Simulation summary

r2SCAN meta-GGA run on CN (#58), biaxially strained by -0.5% in the (010) plane finished: d_max from N to its first coordination shell = 1.480 Å, (010) out-of-plane strain = 0.278 %